1. Sc3PN (Cmcm): r²SCAN+rVV10 mass density 3.82 g/cc, energy above the convex hull of competing phases 43 meV atom⁻¹, cohesive energy per atom 5.79 eV atom⁻¹, electronic DOS g(E_F) 0.49 per eV per atom
2. ZnNi2Ba (Pmma): r2SCAN mass density 6.56 g/cc, energy above the convex hull of competing phases 18 meV atom⁻¹, cohesive energy per atom 3.33 eV atom⁻¹, electronic DOS g(E_F) 0.61 per eV per atom
3. HfAg2Ba2Se5 (C2/m): r²SCAN+rVV10 V/N 26 Å^3/atom
4. Sc3BiS6 (P21/m), Br_S: the study of a defect in HSE06 (with r²SCAN's lattice and size correction) HSE06 defect acceptor level above the VBM 1.92 eV, HSE06 depth of the defect's deepest level from the nearer band edge 0.49 eV, bromine donor binding energy below the conduction band edge with the HSE06 hybrid functional 0.49 eV